Calculated properties

Calculations on Ca(Ga)–Ca(Ga) in GaN (charge -1, spin 1/2, about Cs symmetry, nucleus: Ga with 4 N at 1.94 to 1.95 Å, 4.49 Å from the atom with the most spin, mean of 2 alike) with DD-PBE0 on HSE06 geometries (remark: the isotropic part lacks core polarization) yield an isotropic hf interaction constant a of ⁶⁹Ga of -3.40 MHz and an anisotropic part (A∥ − a_iso)/2 of the ⁶⁹Ga hyperfine interaction of 0.26 MHz.
With DD-PBE0 on HSE06 geometries, we obtain for Li(Ga)–Si(Ga) in beta-Ga2O3 (charge 0, spin 1/2, on the Ga site with 4 O at a mean 1.84 Å and the Ga site with 4 O at a mean 1.84 Å, about C1 symmetry, nucleus: Ga with 4 O at 1.83 to 1.87 Å, 3.34 Å from the atom with the most spin) (remark: the isotropic part lacks core polarization) an isotropic hf interaction constant a of ⁶⁹Ga of -14.0 MHz and an anisotropic part (A∥ − a_iso)/2 of the ⁶⁹Ga hyperfine interaction of 0.48 MHz.
Calculations on O(As)–Si(As) in GaAs (charge -1, spin 1/2, about C1 symmetry, nucleus: Ga with 4 As at 2.44 to 2.46 Å, 4.03 Å from the atom with the most spin) with DFT-HSE06 (remark: this charge is never the stable one; the isotropic part lacks core polarization) yield an isotropic hf interaction constant a of ⁶⁹Ga of 142 MHz and an anisotropic part (A∥ − a_iso)/2 of the ⁶⁹Ga hyperfine interaction of 5.74 MHz.
Calculations on Te(P)–H(i) in GaP (charge +1, spin 1/2, about Cs symmetry, nucleus: Ga with 4 P at 2.36 to 2.62 Å, with the most spin) with PBEsol on HSE06 geometries (remark: this charge is never the stable one; the isotropic part lacks core polarization) yield an isotropic hf interaction constant a of ⁶⁹Ga of 1076 MHz and an anisotropic part (A∥ − a_iso)/2 of the ⁶⁹Ga hyperfine interaction of 54.7 MHz.